{"compound": "Sr3La2O6", "space_group": "I4/mmm", "method": "DFT (PBEsol)", "E_f [eV atom⁻¹]": -2.8}
{"compound": "Sr4Te2BrCl3", "space_group": "Cm, #8", "method": "DFT-LDA", "remark": "doubtful: it includes the strain energy of another functional's geometry", "E_f [eV atom⁻¹]": -2.3}
{"compound": "Sc2InAlN4", "space_group": "P4mm, #99", "method": "DFT (PBEsol)", "E_f [eV atom⁻¹]": -1.2}
{"compound": "MnGa2", "space_group": "P6/mmm, #191", "method": "r2SCAN meta-GGA", "E_f [eV atom⁻¹]": 0.0}
{"compound": "CaZr2Pt2", "space_group": "I4/mmm, #139", "method": "PET-OMat-S (machine-learned potential)", "E_f [eV atom⁻¹]": -0.8}
{"compound": "Ta3In", "space_group": "P6_3/mmc, #194", "method": "HSE06 hybrid DFT", "E_f [eV atom⁻¹]": 0.1}
{"compound": "Ba2ZnTeO6", "space_group": "Fm-3m, #225", "method": "DFT (PBEsol)", "E_f [eV atom⁻¹]": -2.1}
{"compound": "ZrPd2Si2", "space_group": "I4/mmm, #139", "method": "r2SCAN meta-GGA", "remark": "doubtful: it includes the strain energy of another functional's geometry", "E_f [eV atom⁻¹]": -0.8}
{"compound": "Cd3HgS2Se2", "space_group": "Pmm2, #25", "method": "r²SCAN+D4", "E_f [eV atom⁻¹]": -0.7}
{"compound": "GaAlS3", "space_group": "Cc, #9", "method": "r²SCAN+D3(BJ)", "remark": "doubtful: it includes the strain energy of another functional's geometry", "E_f [eV atom⁻¹]": -1.1}
{"compound": "HfPdTe4", "space_group": "P-3m1, #164", "method": "rSCAN", "E_f [eV atom⁻¹]": -0.6}
{"compound": "MgGa2Se2Te2", "space_group": "C2, #5", "method": "DFT (PBEsol)", "E_f [eV atom⁻¹]": -0.6}